First-principles data

A Zn atom (bonded to 4 O; 2.86 Å from the defect) at an O vacancy holding two H (charge +2; as one H on metal and a hydroxyl; the missing O was bonded to 3 Ga; nearest metals Ga at 1.5 Å, Zn at 2.9 Å, Ga at 3.0 Å, Ga at 3.0 Å and Ga at 3.0 Å) in amorphous In-Ga-Zn oxide (In:Ga:Zn = 1:4:1) was studied in HSE06 on r²SCAN geometries (remark: such values missed their lab check; a learned potential made the glass; includes a lasting rearrangement of the glass), where its quadrupole coupling C_Q of ⁶⁷Zn equals 8.8 MHz. The Pt_Ti defect in tetragonal strontium titanate in I4/mcm, #140 (charge +1, spin 1/2, about C1 symmetry, nucleus: Sr with 12 O at 2.64 to 2.86 Å, 3.38 Å from the atom with the most spin) was studied in PBEsol on HSE06 geometries (remark: some of the distortion may be the host's own), where its quadrupole coupling eQVzz/h of ⁸⁷Sr equals 8.11 MHz and its net spin on the atom (in its Voronoi cell) equals 0.002 electrons. Ir(CH2CHCH2)* → Ir(CH2CCH2)* + H* on Ir(111) precovered with 5.8 N/nm² (1.03 nm² cell) was studied in harmonic transition-state theory on optB88-vdW//rev-vdW-DF2 (remark: the same calculation in rev-vdW-DF2 missed its lab check on clean surfaces' barriers; the barrier may be too low, as DFT didn't follow the whole path; DFT didn't follow the whole path), where its log10 of the forward rate constant in s⁻¹ (200 °C) equals -1.9, its log10 of the forward rate constant in s⁻¹ (300 °C) equals 0.9, its log10 of the forward rate constant in s⁻¹ (400 °C) equals 2.9 and its log10 of the backward rate constant in s⁻¹ (300 °C, per site at unit coverages) equals 8.6. Within HSE06-D3(BJ)//r²SCAN+rVV10 with a ωB97M-V cluster correction, the reaction O-Ta(NMe2)4* + H2O + H2O → O-Ta(NMe2)3(OH)* + HNMe2 + H2O (co-reactant's ligand exchange; following O-H* + Ta(NMe2)5 → O-Ta(NMe2)4* + HNMe2; the grafted Ta is bonded to one O of the surface) on (101)-oriented alpha-cristobalite SiO2 with a silanol number of 4.9 OH/nm2 (all single silanols) (1.63 nm² cell) (remark: not checked against measurements) is found to have a co-adsorption energy of both molecules before reaction (negative if bound) of -1.17 eV, a reaction energy (from the separated reactants to the separated products) of -0.45 eV, a reaction energy (from the separated reactants to the adsorbed products, before desorption) of -1.72 eV and a desorption energy of both gaseous products of 1.26 eV. the product complex of the gas-phase protolysis Mo(CH2CHCH2)Cp(CO)2 + H2O2 → Mo(OOH)Cp(CO)2 + CH3CHCH2 (singlet) was studied in ωB97X-D3(BJ), where its Mo-C distance (bond that the reaction breaks) equals 2.24 Å, its Mo-C Mayer bond order (bond that the reaction breaks) equals 1.36, its H-O distance (bond that the reaction breaks) equals 4.53 Å, its H-O Mayer bond order (bond that the reaction breaks) equals 0.00, its Mo-O distance (bond that the reaction forms) equals 2.06 Å and its Mo-O Mayer bond order (bond that the reaction forms) equals 0.79. Within r²SCAN+rVV10, the ligand transfer F* + AlCl(CH3)2 → Cl* + AlF(CH3)2, which hands Cl to a top La atom (originally bonded to 9 F; already with 1 Cl in place of as many F) on LaF3(0001) (1.33 nm² cell) (remark: other bonds change too; the saddle covers only part of the step; the saddle may be that of another motion) is found to have a zero-point correction to the activation barrier (from the adsorbed state) of -0.01 eV and a zero-point correction to the transition-state energy (relative to the separated reactants) of 0.04 eV. Within rev-vdW-DF2 + harmonic transition-state theory, H diffusing outward at the Ru(10-10) surface (the most weakly bound atom of an adsorbed layer of 14.4 H atoms/nm² (10 per cell), with the others left on the surface, from its most stable site 2.15 to 4.3 Å deep to that up to 2.15 Å deep, no tunneling) (remark: not checked against measurements) is found to have a log10 of the rate constant in s⁻¹ (200 °C) of 4.0, a log10 of the rate constant in s⁻¹ (300 °C) of 5.6 and a log10 of the rate constant in s⁻¹ (400 °C) of 6.7. Within DD-RSH-CAM, Rh on Ge's site in Ge4SeS3 in P-1 (an ordered alloy, on the 2i site with 2 S + 1 Se neighbours at a mean 2.48 Å) (remark: a lower state may be missing) is found to have an emission width at 300 K (hole capture at charge -1) of 0.33 eV. Within DFT (r2SCAN), a N_O-F_O pair in tetragonal germanium dioxide (charge 0, C2v symmetry, local vibrational mode: the 2nd highest of 2) (remark: may lie within the host's longitudinal optical band) is found to have a share of the mode's kinetic energy (on the defect's N) of 0.80, a share of the mode's kinetic energy (on a Ge 1.80 Å from the defect's N, the higher in share of 2 such) of 0.03, a share of the mode's kinetic energy (on a Ge 1.80 Å from the defect's N, the lower in share of 2 such) of 0.03 and an angle of the motion from the c axis (for the defect's N) of 0 degrees. Within B3LYP-D4/C-PCM with 12 explicit outer waters, aqueous [Mg(H3SiO4)(OH)(H2O)4] (octahedral, singlet, ligand bound by 1 O, protonated at O ×3; ligand, in any protonation state: silicate) is found to have a mean bond length from Mg to the ligand's O of 2.041 Å, a mean bond length from Mg to water of 2.139 Å, a mean bond length from Mg to hydroxide of 2.073 Å, a number of hydrogen bonds donated to the outer waters of 9 and a number of hydrogen bonds accepted from the outer waters of 5. Within DFT (r2SCAN), an In atom (bonded to 5 O; to 6 O without the defect; 2.64 Å from the defect) at interstitial H (charge -1; as H on metal; nearest metals In at 1.8 Å, Zn at 2.0 Å, In at 2.6 Å, Ga at 3.0 Å and Ga at 3.2 Å) in amorphous indium gallium zinc oxide with an atomic ratio of In:Ga:Zn = 4:1:1 (remark: such values missed their lab check, which had only other elements; a learned potential made the glass; usually not the lowest form at this charge) is found to have a quadrupole coupling C_Q of ¹¹⁵In of 332 MHz and a field-gradient asymmetry η of 0.32. Within harmonic transition-state theory on rev-vdW-DF2, CH3CH2I* → CH2CH2I* + H* on Cp-precovered Rh(111) (1.9 Cp/nm²) (1.57 nm² cell) (remark: this method missed its lab check on clean surfaces' barriers; an adsorbed state may be short-lived; only an estimate, as no saddle converged; further bonds break past the saddle) is found to have a log10 of the backward rate constant in s⁻¹ (300 °C, per site at unit coverages) of 7.8. Within RPBE//r²SCAN+rVV10, the removal of one surface atom as SiCl4(g) on Si–Co–Si-terminated CoSi2(111) dosed from the pristine state to 8.2 adsorbed Cl per nm² (1.10 nm² cell) (remark: not checked against measurements; an upper bound) is found to have a removal energy (at the easiest site found, with any ligands taken from the surface) of 1.96 eV. Within hybrid DFT (HSE06), N on O's site near the interface of amorphous Al2O3 on amorphous InGaZnO4 (2.6 Å into the amorphous Al2O3 from interface 2, at a site bonded to 2 Al) (remark: one site in one model; one charge is only metastable; this method missed its lab check; includes rebonding) is found to have a vertical level above valence band of amorphous InGaZnO4 (charge -1 to 0) of 1.23 eV, a relaxation energy after the vertical transition (charge -1 to 0) of 1.44 eV and a mass-weighted displacement ΔQ between the charge states (0/-1) of 3.2 amu^½ Å. Within DD-PBE0 on HSE06 geometries, Be on Ga's site next to Be on Ga's site in wurtzite GaN in P63mc (charge -1, spin 1/2, about Cs symmetry, nucleus: N with 4 Ga at 1.94 to 1.96 Å, 3.0 Å from the atom with the most spin, mean of 2 alike) is found to have an isotropic ¹⁴N hyperfine coupling a of 3.45 MHz, an axial ¹⁴N hyperfine coupling b (A∥ = a + 2b) of 1.88 MHz, a quadrupole coupling eQVzz/h of ¹⁴N of -0.11 MHz and a net spin on the atom (in its Voronoi cell) of 0.032 electrons. wurtzite GaN with Zn on 16.7% of the cation sites and Zr on 16.7% of the cation sites ((0001) film at 0% biaxial strain, one quasi-random Ga32Zn8Zr8N48 cell, uniform polarization reversal through the layered hexagonal structure) was studied in DFT (PBEsol) (remark: not checked against measurements), where its switching barrier equals 341.6 meV per formula unit, its energy of the reversed state relative to the start, with the dopants left in place equals -4.1 meV per formula unit and its spontaneous polarization (half the charge switched along c) equals 121.3 μC/cm².